MoCl5 on α-quartz SiO2(0001) with 9.7 geminal silanols per nm², undissociated, 0.70 molecules/nm² / rev-vdW-DF2//r²SCAN+rVV10 (remark: the same calculation in r2SCAN+rVV10 missed its lab check) / ΔE_ads (negative means binding) -0.67 eV